Simulation summary

rhombohedral Ag₆MnF₁₂ [#148] by r²SCAN -> Mn–F nearest-neighbor distance 1.82 angstrom, Ag–F nearest-neighbor distance 2.17 angstrom